Simulation summary

According to r²SCAN, VPd₃Pt₄ (I4/mmm) has a D(E_F) of 1.23 per eV per atom.